Computed values

crystal  case  theory  remark  result
isolated Rb⁰–W⁰ atom pair  lowest state found, referenced to the free atoms  scalar-relativistic LDA  not checked against measurements; lacks spin-orbit coupling, which matters here  interaction energy ΔE_int at 1.1 Å 142.3 eV; interaction energy ΔE_int at 1.2 Å 92.44 eV; interaction energy ΔE_int at 1.3 Å 60.77 eV; interaction energy ΔE_int at 1.4 Å 39.95 eV; interaction energy ΔE_int at 1.5 Å 26.32 eV; interaction energy ΔE_int at 1.6 Å 17.07 eV
isolated Ca⁰–Se⁰ atom pair  lowest state found, referenced to the free atoms  scalar-relativistic r²SCAN  not checked against measurements  interaction energy ΔE_int at 0.6 Å 692.0 eV; interaction energy ΔE_int at 0.7 Å 423.9 eV; interaction energy ΔE_int at 0.8 Å 274.2 eV; interaction energy ΔE_int at 0.9 Å 180.7 eV; interaction energy ΔE_int at 1 Å 119.1 eV; interaction energy ΔE_int at 1.1 Å 77.96 eV
isolated La⁰–Os⁰ atom pair  lowest state found, referenced to the free atoms  scalar-relativistic Hartree-Fock  not checked against measurements  interaction energy ΔE_int at 0.4 Å 8957.9 eV; interaction energy ΔE_int at 0.45 Å 6233.5 eV; interaction energy ΔE_int at 0.5 Å 4491.5 eV; interaction energy ΔE_int at 0.6 Å 2480.7 eV; interaction energy ΔE_int at 0.7 Å 1427.3 eV; interaction energy ΔE_int at 0.8 Å 852.3 eV
an isolated pair of neutral Cs and Pb atoms  lowest electronic state found, relative to the separate atoms  scalar-relativistic LDA  not checked against measurements; lacks spin-orbit coupling, which matters here  interaction energy ΔE_int at 2 Å 8.868 eV; interaction energy ΔE_int at 2.2 Å 3.836 eV; interaction energy ΔE_int at 2.4 Å 1.302 eV; interaction energy ΔE_int at 2.6 Å 0.079 eV; interaction energy ΔE_int at 2.8 Å -0.819 eV; interaction energy ΔE_int at 3 Å -1.326 eV
an isolated pair of neutral Re and Hg atoms  lowest electronic state found, relative to the separate atoms  scalar-relativistic PBE0  not checked against measurements; lacks spin-orbit coupling, which matters here  interaction energy ΔE_int at 1.2 Å 135.5 eV; interaction energy ΔE_int at 1.3 Å 89.02 eV; interaction energy ΔE_int at 1.4 Å 59.48 eV; interaction energy ΔE_int at 1.5 Å 40.39 eV; interaction energy ΔE_int at 1.6 Å 27.46 eV; interaction energy ΔE_int at 1.8 Å 12.67 eV
isolated Se⁰–Ir⁰ atom pair  lowest state found, referenced to the free atoms  scalar-relativistic ωB97M-V  not checked against measurements  interaction energy ΔE_int at 0.8 Å 539.8 eV; interaction energy ΔE_int at 0.9 Å 331.9 eV; interaction energy ΔE_int at 1 Å 206.7 eV
isolated He⁰–N⁰ atom pair  lowest state found, referenced to the free atoms  scalar-relativistic r²SCAN  not checked against measurements  interaction energy ΔE_int at 0.25 Å 263.9 eV; interaction energy ΔE_int at 0.3 Å 176.3 eV; interaction energy ΔE_int at 0.35 Å 120.2 eV; interaction energy ΔE_int at 0.4 Å 83.10 eV; interaction energy ΔE_int at 0.45 Å 58.21 eV; interaction energy ΔE_int at 0.5 Å 41.27 eV
an isolated pair of neutral K and Ga atoms  lowest electronic state found, relative to the separate atoms  scalar-relativistic Hartree-Fock  not checked against measurements  interaction energy ΔE_int at 0.2 Å 10954.7 eV; interaction energy ΔE_int at 0.25 Å 6702.6 eV; interaction energy ΔE_int at 0.3 Å 4321.6 eV; interaction energy ΔE_int at 0.35 Å 2937.2 eV; interaction energy ΔE_int at 0.4 Å 2092.9 eV; interaction energy ΔE_int at 0.45 Å 1542.3 eV